Simulation summary

Q: What does r2SCAN give for LiMg2InSb4 (space group Pc, no. 7)?
A: The magnetization M is 0.00 μB/atom.

Task: estimate the HSE06 result for Al4GeSiAs4 (space group R3m, no. 160).
Answer: computed bandgap 1.17 eV

Task: estimate the r2SCAN result for Mg2SnTa2O9 (10-14) (space group R-3c, no. 167).
Answer: valence band maximum below the vacuum level 6.94 eV

Q: What does r²SCAN+rVV10 give for ThSn2N (001) (space group P4/nmm, no. 129)?
A: The surface energy σ is 0.37 J m⁻².

Q: What does r2SCAN give for AgNiCoPdO4 (space group P2/m, no. 10)?
A: The shear modulus G is 53 GPa and the E is 145 GPa.

Q: What does r²SCAN+rVV10 give for YAl3(BO3)3(OH)3 (space group Cc, no. 9)?
A: The average volume per atom is 8.4 Å³/atom.

Q: What does r2SCAN give for SrCa3Al4Si4 (space group P-6m2, no. 187)?
A: The formation enthalpy is -0.44 eV/atom.

Q: What does r²SCAN+rVV10 give for SrTh2B2O8 (space group R-3m, no. 166)?
A: The frequency of the lowest-lying optical mode is 51 cm⁻¹, the frequency of the highest optical mode at the Γ point (LO–TO splitting included) is 1047 cm⁻¹, the total width of the hyperbolic bands is 379 cm⁻¹ and the lowest polar transverse optical phonon frequency ωTO is 122 cm⁻¹.